triclinic Al$_{3}$BiGa$_{28}$O$_{48}$ [P1] by r2SCANh => density 5.95 g/cm³, energy above competing phases 29 meV/atom
tetragonal CaGaN [P4/nmm] by r2SCAN+rVV10, from the elastic constants => longitudinal sound speed of a polycrystal 6.17 km/s, shear sound speed of a polycrystal 3.70 km/s, Debye temperature from the elastic constants 484 K
monoclinic Cs$_{2}$S$_{3}$Sn [C2/m] by r2SCAN+rVV10 => bulk modulus 17 GPa
orthorhombic Ge$_{15}$Hf$_{24}$Mn [Imm2] by r2SCAN => largest atomic moment 3.29 μB, magnetisation 0.04 T, size of the spin polarisation at Fermi level 3 %, lead of parallel spins over the best other order 5 meV per magnetic atom
orthorhombic CaVO3 [Pnma], (110) surface by r2SCAN (remark: perhaps lowered by a distortion) => surface energy 1.02 J/m²
monoclinic Au$_{2}$Ba$_{2}$In [C2/c], O interstitial (O$_{i}$) by r2SCAN => binding energy of one added O atom 3.93 eV, volume that one added O atom takes up 6.8 Å³, change of the cell's net moment with one O atom added 0.00 μB
orthorhombic Pd$_{4}$Te [Fdd2] by r2SCAN => shear modulus 21 GPa, Young's modulus 60 GPa
BiSc7S5 [Cmcm] by r2SCAN+rVV10 => magnetic moment 0.00 μB per atom
thortveitite-type As$_{2}$Ca$_{2}$O$_{7}$ [C2/m] by r2SCAN => density 3.59 g/cm³, energy above competing phases 11 meV/atom, cohesive energy 4.94 eV/atom
Hg5SeS4 [P3m1] by r2SCAN+rVV10 => volume 26.3 Å³ per atom
orthorhombic CaO$_{3}$Zr [Pnma] by r2SCAN+rVV10 => shear modulus 94 GPa, Young's modulus 238 GPa; vs measured: Young's modulus = 180 GPa (ceramic)
orthorhombic O$_{7}$Pa$_{2}$Pb$_{2}$ [Cmmm] by HSE06 => calculated least direct gap 3.77 eV